Computed values

Compound	Symmetry	Method	Volume [Å³/atom]
orthorhombic ordered Si0.75Ge0.25O2	Pmmm, #47	PET-OMAD-S (machine-learned potential)	8.2